DFT results

Q: What does PBEsol give for NbRhNi (I4mm, #107) (in the NbRhAu lattice)?
A: The resistivity times mean free path, ρλ (in the basal plane) is 12.20 10⁻¹⁶ Ω m² and the resistivity times mean free path, ρλ (along c) is 21.47 10⁻¹⁶ Ω m².

Q: What does PBEsol give for SrRhIrGe<sub>2</sub> (I-4m2, #119)?
A: The resistivity times mean free path, ρλ (in the basal plane) is 26.42 10⁻¹⁶ Ω m², the resistivity times mean free path, ρλ (along c) is 15.35 10⁻¹⁶ Ω m², the Poisson's ratio (Hill average) is 0.233, the longitudinal speed of sound in a polycrystal is 4.556 km/s, the transverse speed of sound in a polycrystal is 2.688 km/s and the elastic Debye temperature is 334.8 K.

Q: What does PBEsol give for SrAu<sub>2</sub>Cd (R-3m, #166)?
A: The resistivity times mean free path, ρλ (in the basal plane) is 11.03 10⁻¹⁶ Ω m², the Poisson's ratio (Hill average) is 0.312, the longitudinal speed of sound in a polycrystal is 2.860 km/s, the transverse speed of sound in a polycrystal is 1.496 km/s and the elastic Debye temperature is 172.3 K.

Task: estimate the PBEsol result for La<sub>2</sub>ZnNiSb<sub>2</sub> (P-6m2, #187).
Answer: resistivity times mean free path, ρλ (in the basal plane) 14.34 10⁻¹⁶ Ω m², resistivity times mean free path, ρλ (along c) 79.34 10⁻¹⁶ Ω m², Poisson's ratio (Hill average) 0.293, longitudinal speed of sound in a polycrystal 4.170 km/s, transverse speed of sound in a polycrystal 2.257 km/s and elastic Debye temperature 259.9 K

Q: What does r2SCAN give for Hf<sub>2</sub>TaCu (P4/mmm, #123)?
A: The resistivity times mean free path, ρλ (in the basal plane) is 8.495 10⁻¹⁶ Ω m² and the resistivity times mean free path, ρλ (along c) is 18.56 10⁻¹⁶ Ω m².

Task: estimate the r2SCAN result for Sc2ZrZn (P4mm).
Answer: resistivity times mean free path, ρλ (in the basal plane) 17.30 10⁻¹⁶ Ω m² and resistivity times mean free path, ρλ (along c) 31.45 10⁻¹⁶ Ω m²

Task: estimate the N12 result for Zr2GaC (R-3m).
Answer: resistivity times mean free path, ρλ (in the basal plane) 13.34 10⁻¹⁶ Ω m², resistivity times mean free path, ρλ (along c) 41.16 10⁻¹⁶ Ω m² and energy relative to the R3m structure -13.31 meV/atom

Task: estimate the PBEsol result for YRh<sub>3</sub>P (I4mm, #107).
Answer: resistivity times mean free path, ρλ (in the basal plane) 17.60 10⁻¹⁶ Ω m², resistivity times mean free path, ρλ (along c) 17.38 10⁻¹⁶ Ω m², Poisson's ratio (Hill average) 0.357, longitudinal speed of sound in a polycrystal 5.481 km/s, transverse speed of sound in a polycrystal 2.585 km/s and elastic Debye temperature 343.6 K

Q: What does r2SCAN give for Ru<sub>2</sub>CuAl (P4mm, #99)?
A: The resistivity times mean free path, ρλ (in the basal plane) is 19.81 10⁻¹⁶ Ω m² and the resistivity times mean free path, ρλ (along c) is 28.68 10⁻¹⁶ Ω m².

Task: estimate the r2SCAN result for MoAs (P-6m2) (-2% uniaxial strain along [0001]).
Answer: resistivity times mean free path, ρλ (in the basal plane) 13.93 10⁻¹⁶ Ω m², resistivity times mean free path, ρλ (along c) 10.29 10⁻¹⁶ Ω m², energy relative to the unstrained cell 6.624 meV/atom and uniaxial stress, positive in tension -6.567 GPa

Q: What does PBEsol give for W<sub>2</sub>C (tungsten hemicarbide) (R-3m, #166)?
A: The resistivity times mean free path, ρλ (in the basal plane) is 7.590 10⁻¹⁶ Ω m² and the resistivity times mean free path, ρλ (along c) is 10.75 10⁻¹⁶ Ω m².

Task: estimate the PBEsol result for CaPtGeSi2 (I4mm).
Answer: resistivity times mean free path, ρλ (in the basal plane) 17.54 10⁻¹⁶ Ω m², resistivity times mean free path, ρλ (along c) 21.15 10⁻¹⁶ Ω m², Poisson's ratio (Hill average) 0.328, longitudinal speed of sound in a polycrystal 4.879 km/s, transverse speed of sound in a polycrystal 2.468 km/s and elastic Debye temperature 313.6 K